First-principles data

At the PET-MAD-S 1.6 (machine-learned potential) level, C15 NbCo2 in No. 227 (+2% biaxial strain in the (001) plane) shows an energy relative to the unstrained cell of 9.316 meV/atom and a mean in-plane stress, positive in tension of 5.895 GPa. According to DFT (PBEsol), MoN in P63mc has a volume of 11.5 Å³ per atom.